Simulation summary

Compound, Symmetry, Case, Method, Remark, Result
first intermediate in the aqueous cleavage of the Si-O bond of Si(OH)3-OTi(OH)3 (a cluster model of a silicate of Ti) by H3PO4, -, "3 further explicit waters, etchant at 1 mol/L, associative path; at this point: adduct", B3LYP-D4/C-PCM, -, silicon–oxygen separation along the bond to the leaving group 1.662 Å
"Si(100)-(2×1) with two H atoms per dimer, one at each end", -, "Ta atom (bonded to 5 F and H) of intact adsorbed TaF5, coverage 0.85 per nm²", PBEsol ΔSCF on r²SCAN+rVV10 geometries, "its lab check passed, but had no case like this; its calibration, in a metal, may not carry over; less sure, as electrons probably drifted into a level that the hole pulls down; less sure for a transition metal in a compound", binding energy Eb of the tantalum 4f7/2 level with respect to the vacuum level of the surface without adsorbates (calibrated to one measured line) 32.51 eV
the gas-phase dissociative ionization e⁻ + CH2I2 → CH2I⁺ + I + 2 e⁻, -, -, B2GP-PLYP-D3(BJ)//ωB97X-D3(BJ), this method's mean absolute error is over its lab check's limit, thermochemical threshold at 0 K 10.42 eV
zincblende aluminum monophosphide, -, Cr interstitial, DD-RSH-CAM, a lower state may be missing; this method missed its lab check on levels, "zero-phonon line energy E_ZPL for capture of an electron by the defect with charge +2 2.11 eV; relaxation energy for electron capture in charge state +2 0.23 eV; average phonon energy for electron capture in charge state +2 48 meV; Huang–Rhys factor (lower bound) for electron capture in the +2 charge state 4.8; classical NMP barrier (e⁻ capture, initial charge state +2) 3.78 eV; Eem (radiative e⁻ capture, initial charge +2) 1.88 eV"
bilayer PtSe₂ stacked AbC AcB with one layer rotated in plane by 180°, -, "sites lettered from the bottom, anions in capitals", r²SCAN+rVV10, not checked against measurements, "E_VBM − E_vac (top-side vacuum, k at 0.24 of Γ→K) -5.403 eV; contribution of layer 1 from the bottom to the valence band maximum 52 %; contribution of layer 2 from the bottom to the valence band maximum 48 %; conduction band minimum (CBM) relative to the top-side vacuum level, at 0.50 of the way from Γ to M -4.555 eV; fraction of the CBM probability density in layer 1 from the bottom 46 %; fraction of the CBM probability density in layer 2 from the bottom 54 %"
antipolar orthorhombic (Pbca) HfO2 with Co on 6.25% of the cation sites and compensating vacancies on 3.12% of the O sites, -, "stress-free, one quasi-random Hf30Co2O62 cell", r2SCAN, not checked against measurements, "min(apc, bpc, cpc) 4.996 Å; intermediate pseudocubic lattice constant 5.081 Å; longest pseudocubic lattice constant 5.218 Å"
amorphous In-Ga-Zn oxide (In:Ga:Zn = 2:2:1), -, "In atom (bonded to 6 O; 3.49 Å from the defect) at interstitial H (charge +1; as a hydroxyl; nearest metals Zn at 2.4 Å, In at 2.6 Å, In at 2.7 Å, Zn at 2.8 Å and Ga at 2.9 Å)", r2SCAN, "such values missed their lab check, which had only other elements; a learned potential made the glass", C_Q(¹¹⁵In) -165 MHz; asymmetry parameter of the nuclear quadrupole interaction 0.78
amorphous In-Zn-O with In:Zn = 5:1, -, "O atom (bonded to 3 In and 1 Zn; 2.85 Å from the defect) at an O vacancy holding two H (charge 0; as two H on metals; the missing O was bonded to 4 In and 1 Zn; nearest metals Zn at 1.7 Å, In at 2.4 Å, In at 2.6 Å, In at 2.7 Å and In at 2.7 Å)", r2SCAN, "such values missed their lab check; a learned potential made the glass; the sign means little, as η is near 1", ¹⁷O quadrupole coupling C_Q (eQV_zz/h) 2.11 MHz; asymmetry parameter of the nuclear quadrupole interaction 0.95
gaseous SiHF2Br, -, name: bromodifluorosilane, ωB97M-V//ωB97X-D3(BJ), -, change in cation energy upon geometry optimization from the neutral structure -0.51 eV
"O-deficient, Gd-doped monoclinic ZrO₂ (P21/c), 12.5% of cation sites holding Gd and 3.12% of O sites empty for charge neutrality", -, "clamped to the polar phase's (001) plane at 0% biaxial strain, in its own lowest orientation, one quasi-random Zr28Gd4O62 cell", r2SCAN, not checked against measurements, "min(apc, bpc, cpc) 5.122 Å; intermediate pseudocubic lattice constant 5.309 Å; longest pseudocubic lattice constant 5.353 Å"
hexagonal boron nitride, -, Rh replacing B, r²SCAN+rVV10, -, "d_min(Rh–N), q = -1 1.97 Å; magnitude of the Rh displacement from its lattice site for defect charge -1 1.33 Å; d_min(Rh–N), q = -3 2.09 Å; magnitude of the Rh displacement from its lattice site for defect charge -3 1.03 Å"
reaction N₂H₄* + I* → NH₂NH* + HI* on the Mo(321) surface, -, -, optB88-vdW//rev-vdW-DF2, not checked against measurements, "reaction energy relative to isolated adsorbed species, without coadsorbate interactions 1.33 eV"
bcc Mo(110) / 3 atomic planes of Ta-terminated rock-salt TaN(111) / hcp Ru(0001) junction, -, "listed from the bottom up, matched at 10:9:12 surface cells, strained by up to 2.5%, each crystal's close-packed rows turned from the last one's by 0° then 29°", r²SCAN + Landauer transport, this method missed its lab check on sharp joins of pure metals; an idealized interface, "Sharvin-corrected specific resistance 1.68 fΩ m²; mean electron reflectivity seen from the lower Mo 62.9 %; mean electron reflection probability for incidence from the upper Ru 76.0 %; area-normalised Landauer conductance, G/A 0.4133 ×10¹⁵ S/m²"
"metal–ferroelectric–metal stack (Pca2_1 Hf₀.₅Zr₀.₅O₂ (001) film, NbN (001) electrodes, short-circuited)", -, "8 cation planes thick, ordered alloy, rock-salt NbN strained to fit the film, abrupt single-domain model, polarization counted from cubic fluorite", TASK on r²SCAN+rVV10 geometries, the same calculation in HSE06 missed its lab check; the electrode is strained by up to 6.6%; the film became distorted at an interface, electron Schottky barrier height with polarization pointing away from the interface 2.51 eV; electron barrier height for polarization directed toward the interface 1.62 eV; hole SBH at the interface on the tail side of the polarization vector 2.83 eV; p-type SBH (polarization into the interface) 3.72 eV
gas-phase reaction Si(CH3)3(OCH3) + Si(NH2)4 → Si(CH3)3(NH2) + Si(NH2)3(OCH3), -, second reactant: a molecular model of an amino group; surface modeled: silicon nitride, transition-state theory with Eckart tunneling on ωB97M-V//ωB97X-D3(BJ), "not checked against measurements; part of the path wasn't followed, so the barrier may be higher", log10 of the bimolecular rate constant in cm³/(molecule·s) at 100 °C (high-pressure limit) -28.5; log10 of the bimolecular rate constant in cm³/(molecule·s) at 200 °C (high-pressure limit) -26.0; log10 of the bimolecular rate constant in cm³/(molecule·s) at 300 °C (high-pressure limit) -24.3; log10 of the bimolecular rate constant in cm³/(molecule·s) at 400 °C (high-pressure limit) -23.2
neutral N atom interacting with a neutral Ca atom in vacuum, -, lowest electronic state found, scalar-relativistic r²SCAN, -, E(next) − E(lowest) for the electron configurations found at R = 0.15 Å 0.44 eV; E(next) − E(lowest) for the electron configurations found at R = 0.2 Å 0.11 eV; E(next) − E(lowest) for the electron configurations found at R = 0.25 Å 0.14 eV; E(next) − E(lowest) for the electron configurations found at R = 0.3 Å 0.11 eV; E(next) − E(lowest) for the electron configurations found at R = 0.35 Å 0.90 eV; E(next) − E(lowest) for the electron configurations found at R = 0.6 Å 0.70 eV
amorphous In-Ga-Zn oxide (In:Ga:Zn = 3:2:1), -, "In atom (bonded to 5 O at 2.06 to 2.44 Å), defect-free, quenched sample 2", r2SCAN, "such values missed their lab check, which had only other elements; a learned potential made the glass; the sign means little, as η is near 1", C_Q(¹¹⁵In) 205 MHz; asymmetry parameter of the nuclear quadrupole interaction 0.93
gas-phase reaction Ru(EtCp)(dmpd) + SiH(NH2)3 → RuH(dmpd) + Si(NH2)3(cyclo[C(CH2CH3)CHCHCHCH]), -, "second reactant: a molecular model of a hydride on nitride; surface modeled: silicon nitride; dmpd: 2,4-dimethylpentadienyl", ωB97M-V//ωB97X-D3(BJ), not checked against measurements, "ΔHr(T = 298 K) 297.2 kJ mol⁻¹; reaction Gibbs free energy (T = 100 °C, p = 1 bar) 285.0 kJ mol⁻¹; reaction Gibbs free energy (T = 200 °C, p = 1 bar) 281.9 kJ mol⁻¹; reaction Gibbs free energy (T = 300 °C, p = 1 bar) 278.7 kJ mol⁻¹; reaction Gibbs free energy (T = 400 °C, p = 1 bar) 275.4 kJ mol⁻¹"
"amorphous multicomponent oxide with In, Ga and Zn cations in a mole ratio of 1:3:2", -, "O atom (bonded to 1 In and 2 Ga; 3.30 Å from the defect) at an O vacancy (charge +2; the missing O was bonded to 1 In, 1 Ga and 1 Zn; nearest metals In at 2.4 Å, Zn at 2.4 Å, Ga at 3.2 Å, Ga at 3.3 Å and In at 3.4 Å)", r2SCAN, "not checked against measurements; a learned potential made the glass; includes a lasting rearrangement of the glass; without the cell's charged background, about 0.2 eV higher per unit of positive charge; with the core hole its sign may differ", initial-state O 1s core-level binding energy shift relative to the O average in the defect-free film 0.31 eV; initial-state oxygen 1s core-electron binding energy minus that of the same atom without the defect -0.12 eV
amorphous InGaZnO₄, -, "O atom (bonded to 2 In and 1 Ga; 3.43 Å from the defect) at interstitial H (charge -1; as a hydroxyl; nearest metals Zn at 2.3 Å, Ga at 2.5 Å, Zn at 2.8 Å, Ga at 2.9 Å and Ga at 3.2 Å)", LAK on r²SCAN geometries, "such values missed their lab check; a learned potential made the glass; it may ionize in a larger cell; metals trap two of the electrons, and in HSE06 such forms are almost never as stable as charge +1; includes a lasting rearrangement of the glass", ¹⁷O quadrupole coupling C_Q (eQV_zz/h) 3.29 MHz
the reaction cyclo[C(CHC)CH(O)CHCCHCH]* + O* → cyclo[C(CHC)CH(O)CHCCCH]* + OH* on Ru(10-11), -, -, harmonic transition-state theory on RPBE//rev-vdW-DF2, -, "log10 of the forward rate constant in s⁻¹ at 200 °C, per site at unit coverages -7.6; log10 of the forward rate constant in s⁻¹ at 300 °C, per site at unit coverages -4.0; log10 of the forward rate constant in s⁻¹ at 400 °C, per site at unit coverages -1.4; lg(k_rev/s⁻¹) at 300 °C, site-normalised, unit coverages 1.1"
"amorphous multicomponent oxide with In, Ga and Zn cations in a mole ratio of 2:1:2", -, "Zn atom (bonded to 5 O; to 4 O without the defect; 3.31 Å from the defect) at an O vacancy holding one H (charge -1; as H on metal; the missing O was bonded to 1 In, 1 Ga and 2 Zn; nearest metals Ga at 1.5 Å, In at 1.9 Å, Zn at 2.2 Å, In at 3.0 Å and In at 3.6 Å)", r2SCAN, "not checked against measurements; a learned potential made the glass; metals trap two of the electrons, and in HSE06 such forms are almost never as stable as charge +1; without the cell's charged background, about 0.2 eV higher per unit of positive charge; with the core hole its sign may differ", initial-state Zn 1s core-level binding energy shift relative to the Zn average in the defect-free film -0.36 eV; initial-state zinc 1s core-electron binding energy minus that of the same atom without the defect -0.30 eV
the reaction Ni(CH2CHCH2)(Cp)* → Ni(CH2CHCH2)* + (Cp)* on Si-terminated NiSi2(111), -, -, rev-vdW-DF2, DFT didn't follow the whole path, "stretched Ni-C bond length in the TS geometry (bond breaking) 2.10 Å; magnitude of the TS imaginary frequency with the slab atoms held fixed 67 1/cm; net QTAIM charge on the adsorbate in the transition state -0.67 e; ZPE correction to Ea,fwd -0.03 eV"
Rh2MoO6, P42/mnm, r2SCAN structure, PBEsol, "it has a gap, or nearly one, in some functional, so may be no metal", Sharvin conductance per unit area through the (001) plane 0.270 ×10¹⁵ S/m²; Sharvin conductance per unit area through the (100) plane 0.290 ×10¹⁵ S/m²; Sharvin conductance per unit area through the (110) plane 0.296 ×10¹⁵ S/m²; Sharvin conductance per unit area through the (101) plane 0.299 ×10¹⁵ S/m²; Sharvin conductance per unit area through the (111) plane 0.299 ×10¹⁵ S/m²
CF₄* dissociation to CF₃* + F* at the (211) surface of rhodium, -, -, rev-vdW-DF2, -, "stretched F-C bond length in the TS geometry (bond breaking) 2.22 Å; magnitude of the TS imaginary frequency with the slab atoms held fixed 99 1/cm; net QTAIM charge on the adsorbate in the transition state -0.47 e; ZPE correction to Ea,fwd -0.09 eV"
"reaction CF₃SH(g) + e⁻ → CF₃S⁺(g, rearranged) + H⁻(g) + e⁻", -, parent molecule: trifluoromethanethiol, CCSD(T)//ωB97X-D3(BJ), not checked against measurements, thermochemical threshold at 0 K 12.60 eV
OH-terminated amorphous HfO₂ (6.7 OH nm⁻²), -, "reaction OH* + iPrOH → OiPr* + H2O (iPrOH = isopropanol), 1.19 nm² cell, gas at 10 Pa", transition-state theory on ωB97M-V//r²SCAN+rVV10, r2SCAN+rVV10 missed its lab check on sticking probabilities; one patch of a glass that a learned potential made, "log10 of the net rate per site in s⁻¹ at 150 °C, ignoring competing reactions 2.9; log10 of the net rate per site in s⁻¹ at 250 °C, ignoring competing reactions 4.0; log10 of the net rate per site in s⁻¹ at 350 °C, ignoring competing reactions 3.8; log10 of the net rate per site in s⁻¹ at 450 °C, ignoring competing reactions 3.6"
wurtzite AlN with 16.7% Zn and 16.7% Hf on the cation sublattice, -, "stress-free, one quasi-random Al32Zn8Hf8N48 cell, single domain", r2SCAN, not checked against measurements, elastic tensor component C11 320 GPa; elastic tensor component C12 140 GPa; elastic tensor component C13 121 GPa; elastic tensor component C33 265 GPa; elastic tensor component C44 95 GPa
Si₃N₄ on (001) silicon, -, N atom (bonded to 1 H at 1.01 Å and 2 Si at 1.69 to 1.70 Å; 4.4 Å into the amorphous Si3N4 from the interface) in a stack, r²SCAN ΔSCF on HSE06 geometries, atoms' shifts narrowly missed their lab check; one small model of the interface, "N 1s core-electron binding energy shift (ΔCEBE), with the a-Si₃N₄ interior average set to zero 0.23 eV"
gas-phase reaction Hf(NMe2)2(OiPr)2 → Hf(NMe2)(OiPr)2 + NMe2, -, -, a collision-limit estimate on CCSD(T)//PBE0-D3(BJ), not checked against measurements, log10 of the upper limit to the high-pressure-limit rate constant (s⁻¹) at 200 °C -22.8; log10 of the upper limit to the high-pressure-limit rate constant (s⁻¹) at 300 °C -15.5; log10 of the upper limit to the high-pressure-limit rate constant (s⁻¹) at 400 °C -10.3
WHCl₅* dissociation to WCl₅* + H* at the (110) surface of tungsten, -, -, harmonic transition-state theory on RPBE//rev-vdW-DF2, a pose with a barely broken bond is lower; the saddle is mainly another motion than the bond's breaking, log₁₀ of the forward rate constant kf (s⁻¹) at 200 °C 12.7; log₁₀ of the forward rate constant kf (s⁻¹) at 300 °C 12.7; log₁₀ of the forward rate constant kf (s⁻¹) at 400 °C 12.8
hcp Ti(0001) / C11b MoSi2(110) junction, -, "listed from the bottom up, matched at 7:3 surface cells, strained by up to 0.5%, each crystal's close-packed rows turned from the last one's by 19°", RPBE, the same calculation in r2SCAN missed its lab check; an idealized interface, work of adhesion of MoSi₂ on Ti 3.56 J/m2